DFT results

[r2SCAN] YMg₂Ga₄ [C2/c, #15]: Ga–Ga nearest-neighbor distance = 2.44 Å, shortest Mg–Ga bond length = 2.77 Å, shortest Y–Ga bond length = 3.12 Å
[r²SCAN+U] FeNpTiO6 [P42nm]: electron density-of-states effective mass = 6.7 m0, effective conduction band density of states (300 K) = 4.4e+20 cm^-3, ΔE to next CB (same spin) = 0.03 eV, hole effective mass = 6.3 m0, hole DOS effective mass = 12 m0, N_v at 300 K = 1e+21 cm^-3
[r²SCAN+rVV10] (NO₂)BF₄ [P2₁/c, #14]: avg. Bader charge (B) = 2.52 e, avg. Bader charge (N) = 1.07 e, avg. Bader charge (O) = -0.09 e, avg. Bader charge (F) = -0.85 e
[r²SCAN+rVV10] RbLiSe [P4/nmm, #129]: bulk-to-shear modulus ratio = 1.79, longitudinal wave velocity = 3.50 km/s, S-wave velocity V_S = 1.98 km/s, mean acoustic wave velocity = 2.20 km/s, Debye temperature = 221 K, minimum phonon thermal conductivity = 0.47 W/m·K